{"compound": "missing O atom with H added, near the boundary of amorphous Al2O3 on amorphous SiO2", "system": "5.2 Å into the amorphous Al2O3 from interface 1", "method": "HISS", "remark": "one site in one model; a metastable level in HSE06; the glass itself may hold the carrier; includes a wider rearrangement of the stack; its depth differs with its charge; the same calculation in HSE06 missed its lab check", "transition level above valence band of amorphous Al2O3 (+1/0) [eV]": 6.20}